Calculated properties

[HSE06 hybrid DFT] sodium silver fluoride Na4AgF5 (space group Immm, #71), F-site O (O_F), 2d position, fractional coordinates 0.5, 0, 0.5 (remark: further charges may be stable): acceptor ionization energy (0/-) = 1.79 eV, (0/-) CTL below the CBM = 1.89 eV